Q: What does r²SCAN give for Ta on the Ti site (Ta_Ti) in HfZrTi2Si8 [Cm, #8] (25% Ta substitution)?
A: The lattice parameter a is 7.196 Å, the unit cell dimension b is 7.227 Å, the cell parameter along the c axis is 7.330 Å, the average nearest-neighbor distance at the 10-coordinate dopant site is 2.699 Å and the ΔV/V (per-atom volumes) is 0.348 %.

Task: estimate the PBEsol result for Zn on the Ga site (Zn_Ga) in Ga2AlP2As [I-4m2, #119] (site fraction 1/10).
Answer: lattice parameter a 3.900 Å, cell parameter along the c axis 16.56 Å, average nearest-neighbor distance at the 4-coordinate dopant site 2.384 Å and ΔV/V (per-atom volumes) -0.249 %